Within N12, a neutral carbon-site vacancy (V_C) in C2Co6GaMg (Fm-3m, cubic) (periodic cell with 40 atoms) is found to have a mean density of states in a window of roughly ±0.4 eV centred on EF of 0.987 states/eV per atom, a spin polarization P close to the Fermi level of -26.63 %, a total spin moment ms of the cell of 8.249 μB and a largest local magnetic moment (spin contribution) of 0.538 μB.
Gold at the nickel position (Au_Ni) in L12 InNi3 (1-in-24 replacement) was studied in HSE06 (remark: doubtful: the cells may be in different spin or electronic states, so their differences needn't come from the stated change), where its ΔE_sub equals -0.10 eV.
Within GW (G0W0 from r2SCAN), AgHS (Aem2) is found to have a computed minimum vertical band gap of 3.560 eV.
Within rVV10, a 2D form of SSi (Cmc21, orthorhombic) (4L) (remark: doubtful: the cells may differ in a second way, such as a distortion that only some of them made, so their differences needn't come from the stated change) is found to have a computed bandgap of 0.20 eV.
Within rev-vdW-DF2, a 2D form of SSeSn2 (Pmc21, orthorhombic) (1-layer) is found to have an IP of 4.62 eV.
A neutral titanium-site vacancy (V_Ti) in Al3IrTi (Pm-3m, cubic) (30-atom cell, chemical potentials of the pure elements) was studied in MACE-MPA-0 (machine-learned potential), where its E_form equals 0.22 eV.
Aluminum at the tin position (Al_Sn) in CuPdScSn (F-43m, cubic) (1-in-8 replacement) was studied in r²SCAN, where its unit-cell parameter a equals 6.443 Å, its mean distance between the dopant and its 8 nearest neighbours equals 2.631 Å and its relative variation of the volume per atom equals -0.964 %.
The (101) face of Cu4PdPt5 (P4/mmm, tetragonal) (10.8 Å thick layer) was studied in HISS, where its computed bandgap equals 0.00 eV.
Scandium at the tantalum position (Sc_Ta) in D022 Al3Ta (1-in-9 replacement) was studied in optB88-vdW, where its mean density of states in a window of roughly ±0.4 eV centred on EF equals 0.224 states/eV per atom.
Within PBEsol, the (100) face of CaLa2Mg5 (I4/mmm, tetragonal) (12.4 Å thick layer) is found to have a work function Φ of 3.25 eV.
AsBaHMg (P3m1, trigonal) was studied in SevenNet-0 (machine-learned potential), where its min. optical phonon freq. at Γ (imag. as negative) equals 82.60 cm^-1.
Ru3Ir2Co (P-3m1) was studied in PBEsol, where its ΔHf equals 0.08 eV/atom.
As measured, B2Ta (P6/mmm) has a band gap of 0 eV (metallic, no gap). B2Ta (I41/amd, tetragonal) was studied in HISS, where its computed bandgap equals 0.00 eV.
Gold at the titanium position (Au_Ti) in anti-CdI2-type OTi2 (P-3m1, trigonal) (12.5% Au substitution) was studied in r2SCAN+D3(BJ)-ATM, where its mean density of states in a window of roughly ±0.4 eV centred on EF equals 0.586 states/eV per atom.
Within r²SCAN, carbon at the sulfur position (C_S) in Th3P4-type La3S4 (1-in-16 replacement) is found to have a unit-cell parameter a of 8.740 Å, a mean distance between the dopant and its 9 nearest neighbours of 3.055 Å and a relative variation of the volume per atom of -0.654 %.
In the lab, O2Si (P42/mnm) shows a = 4.18, c = 2.667 Å (stishovite) and a density of 4.29 g/cm³ (stishovite, quenched, zero pressure). rutile-type O2Si was studied in r²SCAN, where its unit-cell parameter a equals 4.183 Å, its unit-cell parameter c equals 2.673 Å, its mass density equals 4.266 g cm⁻³, its avg. NN distance rNN equals 1.762 Å and its minimum interatomic distance equals 1.762 Å.
Within r2SCAN+D3(BJ), arsenic at the sulfur position (As_S) (site 4 of 5) in S5Se3Sn2Zr2 (P3m1, trigonal) (1-in-20 replacement) is found to have a computed widest band gap in the vicinity of the Fermi level of 0.429 eV and a computed occupied-unoccupied gap of 0.000 eV.
Ir2Cu3 (R-3m) was studied in r²SCAN, where its ΔHf equals 0.07 eV/atom.
The (010) face of Al2Fe3 (Fdd2, orthorhombic) (6.1 Å thick layer) was studied in HISS (remark: doubtful: the cells may differ in a second way, such as a distortion that only some of them made, so their differences needn't come from the stated change), where its mean density of states in a window of roughly ±0.2 eV centred on EF equals 0.257 states/eV per atom, its spin polarization P close to the Fermi level equals 5.65 % and its largest local magnetic moment (spin contribution) equals 3.050 μB.
Within HSE12s, germanium at the gallium position (Ge_Ga) (next to 6 Ga, 3 Rh, 4 Ru and 1 Sc) in Ga4RhRu2Sc (R-3m, rhombohedral) (1-in-16 replacement) is found to have a mean density of states in a window of roughly ±0.4 eV centred on EF of 0.235 states/eV per atom.
Within PBEsol, nickel at the rhodium position (Ni_Rh) in MnRhSi (Pnma, orthorhombic) (25% Ni substitution) is found to have a mean density of states in a window of roughly ±0.4 eV centred on EF of 0.594 states/eV per atom, a spin polarization P close to the Fermi level of -29.54 %, a total spin moment ms of the cell of 12.52 μB and a largest local magnetic moment (spin contribution) of 3.176 μB.
The (100) face of CoGe2Y (Cmcm, orthorhombic) (4.1 Å thick layer) was studied in PBEsol, where its mean density of states in a window of roughly ±0.2 eV centred on EF equals 0.679 states/eV per atom.
Within rev-vdW-DF2, the (010) face of Ge2Pd2Pt (Cmc21, orthorhombic) (6.8 Å thick layer) is found to have a computed bandgap of 0.00 eV.
The (311) face of fluorite-type PtSn2 (3.9 Å thick layer) was studied in HSE06, where its computed bandgap equals 0.00 eV.